Simulation summary

rev-vdW-DF2 run on bond scission in Ta(NH₂)F₄* to give TaF₄* and NH₂* on the N-terminated ε-TaN(101̄1) slab (remark: an earlier saddle may be higher) finished: Ta-N distance in the transition state (breaking bond) = 3.56 Å, magnitude of the transition state's imaginary frequency (rigid slab) = 109 cm-1, net Bader charge on the adsorbate in the transition state = -0.79 e, zero-point correction to the forward barrier = -0.07 eV